First-principles data

- ScNbO4 (Cmmm), -0.8% uniaxial strain along [100]: SevenNet-l3i5 (machine-learned potential) strain energy 0.939 meV/atom, axial stress under uniaxial loading (tensile positive) -3.131 GPa
- Ni<sub>5</sub>Pd<sub>4</sub>PtFe<sub>2</sub> (Pm), ε<sub>biax</sub> = +2.25% in the (001) plane: MACE-MPA-0 (machine-learned potential) strain energy 11.83 meV/atom, ⟨σ<sub>∥</sub>⟩ (tension positive) 6.234 GPa